## gas-phase reaction Cu(iPr-amd)2 + H2O → Cu(OH)(iPr-amd) + HiPr-amd, iPr-amd: N,N'-diisopropylacetamidinato
ωB97M-V results
transition-state imaginary wavenumber (magnitude): 364 cm-1
O···H separation in the TS structure for the bond undergoing scission: 1.123 Å
Cu···N separation in the TS structure for the bond undergoing scission: 2.945 Å
interatomic distance between nitrogen and hydrogen in the transition state, for the bond that forms: 1.390 Å
interatomic distance between copper and oxygen in the transition state, for the bond that forms: 2.036 Å